r2SCAN+rVV10 predicts that one H2O molecule in SiO2 glass (single-cell bottleneck, center-to-nearest-atom distance 2.48 Å in the pristine glass, closest approach 1.86 Å between H and O, evaluated at the transition state) (remark: a learned potential made the glass; the gas only turns or shifts at the saddle; the barrier is only a lower bound for its path; one of the path's saddles is unconfirmed, so the barrier may be too low; the top is approximate, as no saddle converged) has an overall charge on the molecule by Bader partitioning of 0.00 e, a bond length (maximum over the molecule's bonds) of 0.968 Å, a maximum host-atom displacement of 0.25 Å and an E_strain (glass) of 0.09 eV.